Formula, Space group, Case, Theory, Result
HgCd7S6Se2, P3m1, -, Stillinger-Weber (force field), C44 33.46 GPa; polycrystalline Poisson's ratio ν (Hill average) 0.248; v_L (polycrystal) 4.465 km s⁻¹; isotropic aggregate V_S 2.585 km s⁻¹; θ_D^el 289.9 K
NbPt2, No. 227, in the NbNi2 lattice, DFT (LDA), density of states N(E) averaged over approximately E_F ± 0.2 eV 0.774 states/eV per atom
Mg2SnZnSe4, No. 12, -, DFT-HSE06, theoretical electronic band gap 0.5 eV
ZrAgF6, No. 225, -, LAK, density of states N(E) averaged over approximately E_F ± 0.2 eV 0.753 states/eV per atom
LaPd3, P63/mmc, -, DFT (LDA), density of states N(E) averaged over approximately E_F ± 0.4 eV 0.438 states/eV per atom
NiPtAu2Ag4, No. 6, (001) in-plane biaxial strain of -1.5%, DFT-r2SCAN, unit cell dimension a 4.790 angstrom; unit-cell edge length b 2.815 angstrom; cell length c 9.617 angstrom; density ρ 14.05 g/cm3; average distance from each atom to its closest neighbor 2.761 angstrom; d_min(Au–first shell) 2.746 angstrom
BaCoRhP2, I-4m2, -, rMGGAC, theoretical electronic band gap 0.0 eV
Ta3Au2, I4/mmm, -, DFT-r2SCAN, unit cell dimension a 3.382 angstrom; cell length c 15.38 angstrom; density ρ 17.68 g/cm3; average distance from each atom to its closest neighbor 2.831 angstrom